First-principles data

hybrid DFT (HSE06) run on Cs2TiBr5I [I4mm], (100) surface, 7.7 Å film finished: calculated electronic band gap = 2.61 eV
hybrid DFT (HSE06) run on Al1 Ba1 F6 Li1(112̄0) surface [No. 149], 10.3 Å slab finished: calculated electronic band gap = 8.03 eV
HSE06+D3(BJ) run on Ge2 S5 Se5 Sn3 [No. 8] finished: calculated electronic band gap = 0.98 eV
BEEF-vdW run on Ba4TeI4 [C2/m], (010) surface, 4.9 Å film finished: calculated electronic band gap = 0.00 eV